Simulation summary

InBi (space group F-43m, No. 216), (110) surface, 11.8 Å thick by PET-OMat-S (machine-learned potential) => surface energy per unit area 0.25 J m⁻²
WTiN2 (space group P-3m1), neutral N vacancy, 36-atom cell by DFT-r2SCAN => electronic density of states near the Fermi level (within about 0.4 eV) 0.338 states/eV per atom
ZrTaSe4, isolated sheet by DFT (LDA) => electronic density of states near the Fermi level (within about 0.4 eV) 0.424 states/eV per atom
In3Ga2As3Sb2 (space group R3m), (11-20) surface, 4.3 Å film by DFT-PBEsol => surface energy per unit area 0.41 J m⁻²
Al2CO (space group P-6m2, No. 187), (11-20) surface, 5.2 Å thick by DFT-PBEsol => electron affinity (EA) 3.12 eV
rocksalt HfN, (001) surface, 9.0 Å thick by LDA (VWN) => electronic density of states near the Fermi level (within about 0.2 eV) 0.441 states/eV per atom
NiZnSn2 (space group P-3m1, No. 164), (10-10) surface, 7.2 Å thick by DFT-PBEsol => mean nearest-neighbor separation 2.523 angstrom, vertical distance between the film's topmost and bottommost nuclei 5.650 angstrom, minimum atomic pair distance r_min 2.494 angstrom
CdFe2O4 (space group I41/amd, No. 141), Pt-on-Fe substitution, 1-in-8 replacement by DFT (LDA) (remark: doubtful: the moment doesn't fit the electron count, so bands are partly filled on this k-mesh) => calculated energy gap between occupied and unoccupied states 0.000 eV